Computed values

F8 Lu1 Na1 Pd2 [I422, no. 97] was studied in r2SCAN+rVV10, where its volume equals 13 Å³/atom.
B1 O4 U1 [I41/amd, no. 141] was studied in r2SCAN+U, where its volume equals 11 Å³/atom.
Within r²SCAN, C6 N6 Os1 Zn2 [P-31m, no. 162] is found to have a volume of 14 Å³/atom.
Within r2SCANh, Ba2 O7 Se2 [Pmc21, no. 26] is found to have a volume of 17 Å³/atom.